{"formula": "Co7 P2 Ta1", "sg": "I4/mmm", "xc": "DFT-r2SCAN", "largest site-resolved magnetic moment [μB]": 0.98, "volume magnetization μ0M [T]": 0.00, "unsigned degree of spin polarisation at EF [%]": 0.0, "magnetic energy difference ΔE = E_other − EFM (lowest-energy other order) [meV per magnetic atom]": -20.5}
{"formula": "As1 Co4 Ga1 Mn2", "sg": "P4/mmm", "xc": "DFT-r2SCAN", "largest site-resolved magnetic moment [μB]": 3.20, "volume magnetization μ0M [T]": 1.27, "unsigned degree of spin polarisation at EF [%]": 75, "magnetic energy difference ΔE = E_other − EFM (lowest-energy other order) [meV per magnetic atom]": 171}
{"formula": "zirconium(III) chloride (ZrCl₃)", "sg": "Cmcm", "xc": "r2SCAN+rVV10", "largest site-resolved magnetic moment [μB]": 0.21, "volume magnetization μ0M [T]": 0.00, "magnetic energy difference ΔE = E_other − EFM (lowest-energy other order) [meV per magnetic atom]": -10}
{"formula": "LiMnCrF6", "sg": "R3", "xc": "DFT-r2SCAN", "largest site-resolved magnetic moment [μB]": 4.16, "volume magnetization μ0M [T]": 0.22, "magnetic energy difference ΔE = E_other − EFM (lowest-energy other order) [meV per magnetic atom]": -15.3, "lab value": "LiMnCrF6 (phase not stated): saturation moment per atom 0.456 μB (4.2 K)"}
{"formula": "melilite-type Ba₂CuGe₂O₇", "xc": "DFT-r2SCAN", "remark": "the magnetic order is undecided", "largest site-resolved magnetic moment [μB]": 0.68, "volume magnetization μ0M [T]": 0.00, "magnetic energy difference ΔE = E_other − EFM (lowest-energy other order) [meV per magnetic atom]": -3}
{"formula": "Co1 Cr1 O5 Sr2", "sg": "Ima2", "xc": "r2SCAN+U", "largest site-resolved magnetic moment [μB]": 2.73, "volume magnetization μ0M [T]": 0.00, "magnetic energy difference ΔE = E_other − EFM (lowest-energy other order) [meV per magnetic atom]": -105}
{"formula": "Na6 Ni3 O10", "sg": "C2/m", "xc": "DFT-r2SCAN", "largest site-resolved magnetic moment [μB]": 0.51, "volume magnetization μ0M [T]": 0.11, "unsigned degree of spin polarisation at EF [%]": 100, "magnetic energy difference ΔE = E_other − EFM (lowest-energy other order) [meV per magnetic atom]": 8}
{"formula": "VOF2", "sg": "Cc", "xc": "r2SCAN+U+rVV10", "largest site-resolved magnetic moment [μB]": 0.74, "volume magnetization μ0M [T]": 0.00, "magnetic energy difference ΔE = E_other − EFM (lowest-energy other order) [meV per magnetic atom]": -3}
{"formula": "diamminedichloronickel(II) (Ni(NH₃)₂Cl₂)", "sg": "Imm2", "xc": "r2SCAN+rVV10", "largest site-resolved magnetic moment [μB]": 1.52, "volume magnetization μ0M [T]": 0.00, "magnetic energy difference ΔE = E_other − EFM (lowest-energy other order) [meV per magnetic atom]": -93}
{"formula": "Co1 La2 N1", "sg": "P3̄m1", "xc": "DFT-r2SCAN", "remark": "the magnetic order is undecided", "largest site-resolved magnetic moment [μB]": 1.59, "volume magnetization μ0M [T]": 0.06, "unsigned degree of spin polarisation at EF [%]": 19, "magnetic energy difference ΔE = E_other − EFM (lowest-energy other order) [meV per magnetic atom]": -2}
{"formula": "Co1 Cs1 S2", "sg": "I4̄2d", "xc": "DFT-r2SCAN", "largest site-resolved magnetic moment [μB]": 1.99, "volume magnetization μ0M [T]": 0.00, "unsigned degree of spin polarisation at EF [%]": 0.0, "magnetic energy difference ΔE = E_other − EFM (lowest-energy other order) [meV per magnetic atom]": -153}
{"formula": "F13 Fe2 K2", "sg": "P1̄", "xc": "DFT-r2SCAN", "largest site-resolved magnetic moment [μB]": 2.29, "volume magnetization μ0M [T]": 0.00, "magnetic energy difference ΔE = E_other − EFM (lowest-energy other order) [meV per magnetic atom]": -19}
{"formula": "F12 Na2 Ni2 Rb3", "sg": "Cm", "xc": "r2SCAN+U", "remark": "the magnetic order is undecided", "largest site-resolved magnetic moment [μB]": 0.91, "volume magnetization μ0M [T]": 0.04, "magnetic energy difference ΔE = E_other − EFM (lowest-energy other order) [meV per magnetic atom]": 0.0}
{"formula": "EuPO4", "sg": "I41/amd", "xc": "DFT-r2SCAN", "largest site-resolved magnetic moment [μB]": 5.97}
{"formula": "Al5 Co1 Fe1", "sg": "Cm", "xc": "DFT-r2SCAN", "largest site-resolved magnetic moment [μB]": 1.47, "volume magnetization μ0M [T]": 0.00, "unsigned degree of spin polarisation at EF [%]": 0.0, "magnetic energy difference ΔE = E_other − EFM (lowest-energy other order) [meV per magnetic atom]": -88}
{"formula": "Co2 Ga2 Mn1", "sg": "P3̄m1", "xc": "DFT-PBE", "largest site-resolved magnetic moment [μB]": 2.89, "volume magnetization μ0M [T]": 0.00, "unsigned degree of spin polarisation at EF [%]": 0.0, "magnetic energy difference ΔE = E_other − EFM (lowest-energy other order) [meV per magnetic atom]": -53}